crystal, symmetry, method, remark, result, experiment
MnFe₁₄Co, Cmmm, r2SCAN meta-GGA, -, g(E_F) 0.60 per eV per atom, -
Sr₆Br₅Cl₇, Amm2, r2SCAN+SOC, -, spin-splitting energy ΔE (VB) 0.00 meV; conduction band spin-splitting energy 0.00 meV, -
Pt2NiGa, I4/mmm, r2SCAN meta-GGA, -, ΔH_f -0.45 eV atom⁻¹, -
Y₆ON₅, C2/m, r2SCAN meta-GGA, -, ΔH_f -2.21 eV atom⁻¹, -
Sr2Ir3AuGa4, P-4m2, r2SCAN meta-GGA, "metallic, and in good metals electrons carry most of the heat", "bulk-to-shear modulus ratio 4.19; longitudinal sound velocity v_L 3.74 km s⁻¹; v_t 1.59 km s⁻¹; Debye-averaged speed of sound 1.80 km s⁻¹; Debye temp. 199 K; κ_L,min 0.53 W/m·K", -
PbTi₂O₆, C2/m, r2SCAN meta-GGA, -, 11 component of the elastic stiffness tensor in Voigt notation 243 GPa; 12 component of the elastic stiffness tensor in Voigt notation 122 GPa; 13 component of the elastic stiffness tensor in Voigt notation 102 GPa; 22 component of the elastic stiffness tensor in Voigt notation 316 GPa; 23 component of the elastic stiffness tensor in Voigt notation 103 GPa; 33 component of the elastic stiffness tensor in Voigt notation 238 GPa, -
Li4VCl6F, R3m, r2SCAN+U, -, effective density of states for holes at T = 300 K 3.1e+20 per cm³; valence-band separation E_v1 − E_v2 within the VBM spin channel 0.07 eV; magnitude of the VBM offset between spin channels 0.70 eV, -
Ba₂AgAu₄Ga₃, P4̄m2, r2SCAN meta-GGA, -, mean Bader charge on barium atoms 1.35 e; mean Bader charge on silver atoms -0.10 e; mean Bader charge on gold atoms -0.90 e; mean Bader charge on gallium atoms 0.33 e, -
Sc₆TaO₁₂, R3̄, r2SCAN meta-GGA, -, volume magnetization μ_0M 0.053 T; spin polarisation P(E_F) -90 %, -
PrBO3, Pnma, r2SCAN meta-GGA, -, mean Bader charge on praseodymium atoms 2.32 e; mean Bader charge on boron atoms 2.40 e; mean Bader charge on oxygen atoms -1.57 e, -
C₉H₇FeO₄, P1̄, r2SCAN+rVV10, -, "bulk-to-shear modulus ratio 1.98; longitudinal sound velocity v_L 3.77 km s⁻¹; v_t 2.07 km s⁻¹; Debye-averaged speed of sound 2.31 km s⁻¹; Debye temp. 322 K; κ_L,min 0.97 W/m·K", -
YbInBr₃, Cmcm, r2SCAN+rVV10, -, electron DOS mass m_de 0.41 m₀; effective DOS N_c (T = 300 K) 6.7e+18 per cm³; energy difference between the first and second conduction bands 0.84 eV; energy spacing of the two uppermost valence bands 0.00 eV, -
Ta4CoP, I422, r2SCAN meta-GGA, -, interband ε_2 averaged over 800–2500 nm 44, -
51R-carborundum, -, r2SCAN meta-GGA, -, band-gap shift per unit pressure 0.5 meV/GPa; theoretical derivative of the band gap with respect to ln V -0.12 eV; theoretical hydrostatic deformation potential of the lowest direct gap (dE/d ln V) -0.36 eV; bulk modulus of elasticity 228 GPa, "SiC (3C, F-43m): pressure slope of the gap = -4 meV/GPa (indirect gap, initial slope at zero pressure, corrected for TO(X) phonon shift, optical absorption); SiC (cubic, F-43m): bulk modulus = 210 GPa (293 K, polycrystal average from single-crystal data)"
NaEuP₂S₆, P1̄, r2SCAN meta-GGA, -, ρλ figure of merit along the worst transport axis 231 ×10⁻¹⁶ Ω m²; transport spin polarization P_t 98 %, -
LiMgMoF₆, P3̄1c, r2SCAN+U, -, mean atomic volume 11.1 Å3/atom, -
Co3GaAl3, R-3m, r2SCAN meta-GGA, -, ρ_calc 6.06 g/cc, -
TaNbW, C2/m, r2SCAN meta-GGA, -, Nb quadrupolar coupling constant C_Q (absolute value) 10.7 MHz; frequency of the uppermost Nb NQR line 1.77 MHz; principal component of the electric field gradient at the tungsten site 0.99 ×10²¹ V/m²; η_Q(W) 0.34, -
La₂RhTe, P2₁/m, r2SCAN+rVV10, -, Te 5s electron count per atom (filled states) 1.6; mean energy of the filled tellurium 5s states measured from the Fermi level -11.60 eV; Te 5p electron count per atom (filled states) 4.4; mean energy of the filled tellurium 5p states measured from the Fermi level -3.31 eV, -
TiVPt6, P4/mmm, r2SCAN meta-GGA, -, ΔH_f -0.72 eV atom⁻¹, -
Tl3NdBi2S6, C2/m, r2SCAN+rVV10, -, minimum bismuth–sulfur bond distance d_min 2.83 angstrom; minimum neodymium–sulfur bond distance d_min 2.84 angstrom; minimum thallium–sulfur bond distance d_min 3.19 angstrom, -
ScZr₂Sb, Cmcm, r2SCAN meta-GGA, -, ρλ figure of merit along the worst transport axis 28.7 ×10⁻¹⁶ Ω m², -
Cs₂Rb₄Zn₂O₅, C2/m, r2SCAN shifted to the HSE06 gap, -, 589 nm refractive index for polarization 38° off the c-axis 1.78; refractive index at 589 nm for light polarized along b 1.85; RI at 589 nm (vibration direction 39° from a) 1.87, -
Cr2FeNi, Pmmm, r2SCAN meta-GGA, -, average QTAIM atomic volume of Cr 11.6 Å^3; average QTAIM atomic volume of Fe 12.6 Å^3; average QTAIM atomic volume of Ni 13.8 Å^3, -